Simulation summary

| Crystal | System | Method | Result |
|---|---|---|---|
| third intermediate in the aqueous cleavage of the Si-O bond of SiF3-OSn(OH)3 (a cluster model of a silicate of Sn) by H3PO4 | 3 further explicit waters, etchant at 1 mol/L, associative path; at this point: adduct | B3LYP-D4/C-PCM | interatomic distance r(Si-O) for the bond to the departing group 1.819 angstrom |
| second intermediate in the aqueous cleavage of the Si-O bond of SiF-O at a corner of the prism Si6O9, on the edge between its two triangles, whose other corners bear H (a cluster model of SiO2) by HF | 3 further explicit waters, etchant at 1 mol/L, associative path; at this point: adduct | B3LYP-D4/C-PCM | interatomic distance r(Si-O) for the bond to the departing group 1.710 angstrom |
| the product complex of the gas-phase ligand exchange Ta(CH3O)5 + SiH2Cl2 → Ta(CH3O)4Cl + SiH2ClOCH3 | singlet | ωB97X-D3(BJ) | silicon–oxygen distance for the bond that the reaction forms 1.73 angstrom; Mayer bond index of the Si-O bond that the reaction creates 0.79 |
| gas-phase protolysis Si(CH3)3(N(CH3)2) + CH3CH2OH → Si(CH3)2(N(CH3)2)(OCH2CH3) + CH4 | - | ωB97X-D3(BJ) | Si-O distance (new bond, first product) 1.66 angstrom; BO_Mayer(Si–O) of the new bond in product 1 1.14; charge on Si in the first product from Hirshfeld population analysis 0.45 e; H-C bond length in the second product (bond formed by the reaction) 1.10 angstrom; Mayer bond order (MBO) of the newly formed H–C bond in the second product 1.00 |